interstitially incorporated N2 molecule in amorphous InGaZnO4 prepared by melt quenching at 3 K/ps | HISS (remark: a learned potential made the glass; not checked against measurements; a lower hop is often missed; one hop doesn't show how mobile it is) | spread (1σ) over sites adjacent to voids in the lowest barrier for an elementary N2 diffusion step at charge 0: 0.75 eV